At the r2SCAN+rVV10 level, WCl5 on α-cristobalite SiO2(101) with 2.4 trimethylsiloxy and 2.4 OH groups per nm² (coverage 0.61 × 10¹⁴ cm⁻², molecular state) (remark: distant slab atoms move, so it may depend on the cell's size; one of several forms of this termination) shows an energy cost of deforming the surface to its adsorbed geometry of 0.67 eV, an adsorbate distortion energy of 0.44 eV, an interaction energy of the strained adsorbate and surface in the distortion/interaction analysis of -2.00 eV, a ΔEc,nl on adsorption (nonlocal dispersion term) of -0.78 eV, a ΔZPE_ads of 0.03 eV and a highest adsorbate harmonic frequency of 399 cm^-1.